{"compound": "Fm-3m RbI(100)/Fm-3m NaCl(100) junction", "method": "r2SCAN+rVV10", "W_sep [J/m²]": 0.174, "minimum atom–atom distance between film and substrate [Å]": 3.39, "interface dipole [eV]": -0.252}
{"compound": "R-3m MgB₉N(01-15)/I-42d CuInS₂(103) junction", "method": "r2SCAN+rVV10", "W_sep [J/m²]": 2.76, "minimum atom–atom distance between film and substrate [Å]": 1.90, "interface dipole [eV]": -0.0137}
{"compound": "P6₃/mmc MoTe₂(0001)/P2₁/c Ba₂TiO₄(010) junction", "method": "r2SCAN+rVV10", "W_sep [J/m²]": 0.287, "minimum atom–atom distance between film and substrate [Å]": 3.20, "interface dipole [eV]": 0.584}
{"compound": "P63mc AlN(0001)A on R-3m Ca2Pt3O8(0001)", "method": "r2SCAN+rVV10", "W_sep [J/m²]": 2.56, "minimum atom–atom distance between film and substrate [Å]": 1.87, "interface dipole [eV]": 2.15}
{"compound": "Pm-3n Nb₃Au(100)/Fm-3m MgS(100) junction", "method": "r2SCAN+rVV10", "remark": "this method failed a lab check: work of separation", "W_sep [J/m²]": 1.44}
{"compound": "I4/mcm Ta₂B(101)/P-3m1 BaMg₂As₂(0001) junction", "method": "r2SCAN+rVV10", "remark": "this method failed a lab check: work of separation", "W_sep [J/m²]": 2.42}
{"compound": "I4/mcm Ni₂B(211)/Pbcn Mo₂C(111) junction", "method": "r2SCAN+rVV10", "W_sep [J/m²]": 4.68, "minimum atom–atom distance between film and substrate [Å]": 1.92, "interfacial contact potential [eV]": 1.19}
{"compound": "Fm-3m HfO2(111) on P63/m Ba4Ta2O9(0001)", "method": "r2SCAN+rVV10", "W_sep [J/m²]": 0.241, "minimum atom–atom distance between film and substrate [Å]": 3.21, "interface dipole [eV]": -0.0188}
{"compound": "Pm-3m YZn(100) on Pnma BaCO3(001), fit 2", "method": "r2SCAN+rVV10", "remark": "this method failed a lab check: work of separation", "W_sep [J/m²]": 0.530}
{"compound": "Pm-3m HoMg(100) on Fm-3m TiN(100)", "method": "r2SCAN+rVV10", "W_sep [J/m²]": 1.93, "minimum atom–atom distance between film and substrate [Å]": 2.31, "interfacial contact potential [eV]": 0.224}
{"compound": "P4₂/ncm AuI(001)/P6₃/mmc SrIn₂P₂(0001) junction, fit 2", "method": "r2SCAN+rVV10", "W_sep [J/m²]": 0.333, "minimum atom–atom distance between film and substrate [Å]": 2.90, "interface dipole [eV]": 0.100}
{"compound": "Pbam Ca₂SnO₄(111)/I-42d CuGaSe₂(101) junction", "method": "r2SCAN+rVV10", "W_sep [J/m²]": 0.992, "minimum atom–atom distance between film and substrate [Å]": 1.87, "interface dipole [eV]": -2.02}
{"compound": "P63/mmc Ho(0001) on Fm-3m TiN(100)", "method": "r2SCAN+rVV10", "W_sep [J/m²]": 2.49, "minimum atom–atom distance between film and substrate [Å]": 2.35, "interfacial contact potential [eV]": 0.602}
{"compound": "R-3m KHoS₂(0001)/I-42d AgGaSe₂(101) junction", "method": "r2SCAN+rVV10", "W_sep [J/m²]": 0.218, "minimum atom–atom distance between film and substrate [Å]": 3.18, "interface dipole [eV]": -2.32}
{"compound": "P-1 Ca₂V₂O₇(001)/P6₃/mmc WSe₂(0001) junction", "method": "r2SCAN+rVV10", "W_sep [J/m²]": 0.350, "minimum atom–atom distance between film and substrate [Å]": 2.90, "interface dipole [eV]": -0.0162}
{"compound": "Aea2 Si₂CN₄(100)/F-43m NdPdBi(110) junction", "method": "r2SCAN+rVV10", "W_sep [J/m²]": 1.45, "minimum atom–atom distance between film and substrate [Å]": 2.16, "interface dipole [eV]": 1.39}
{"compound": "P-4m2 Si3Ge(112) [diamond structure (110)] on F-43m AlP(110)", "method": "r2SCAN+rVV10", "W_sep [J/m²]": 2.64, "minimum atom–atom distance between film and substrate [Å]": 2.29, "interface dipole [eV]": 0.380}
{"compound": "Fm-3m AcH₂(111)/P6₃/mmc Mg(10-10) junction, fit 3", "method": "r2SCAN+rVV10", "W_sep [J/m²]": 1.03, "minimum atom–atom distance between film and substrate [Å]": 2.04, "interfacial contact potential [eV]": -1.24}
{"compound": "Fm-3m PbS(110) on I4/mmm CsAuCl3(112)", "method": "r2SCAN+rVV10", "W_sep [J/m²]": 0.488, "minimum atom–atom distance between film and substrate [Å]": 2.36, "interface dipole [eV]": -0.793}
{"compound": "P4₂/mnm GeO₂(100)/I4/mmm Ba₂ZrO₄(001) junction", "method": "r2SCAN+rVV10", "W_sep [J/m²]": 0.490, "minimum atom–atom distance between film and substrate [Å]": 2.95, "interface dipole [eV]": 1.94}
{"compound": "P6₃/mmc Os(10-10)/I4/mmm Sr₄As₂O(110) junction", "method": "r2SCAN+rVV10", "remark": "this method failed a lab check: work of separation", "W_sep [J/m²]": 1.71}
{"compound": "Im-3m W(110)/Fm-3m Cu(111) junction, fit 3", "method": "r2SCAN+rVV10", "W_sep [J/m²]": 4.20, "minimum atom–atom distance between film and substrate [Å]": 2.49, "interfacial contact potential [eV]": 0.246}
{"compound": "P4₂/nmc ZrO₂(100)/I-42d CuAlS₂(110) junction", "method": "r2SCAN+rVV10", "W_sep [J/m²]": 1.76, "minimum atom–atom distance between film and substrate [Å]": 1.83, "interface dipole [eV]": -2.94}
{"compound": "C2/m Ni3Sn4(100) on I4/mcm Co2B(101)", "method": "r2SCAN+rVV10", "W_sep [J/m²]": 3.63, "minimum atom–atom distance between film and substrate [Å]": 1.89, "interfacial contact potential [eV]": -0.178}